perovskite BaTiO3 with 2 substitutional Er_Ti and 1 V_O in 8 formula units, lowest-energy config. found, stress σ = 0, s.g. P1 / r²SCAN+rVV10 (remark: not checked against measurements; 4f levels left out) / fraction of O character at the top of the valence band: 0.99 / fraction of Ti character at the bottom of the conduction band: 0.73 / fraction of O character at the bottom of the conduction band: 0.20 / fraction of Ba character at the bottom of the conduction band: 0.05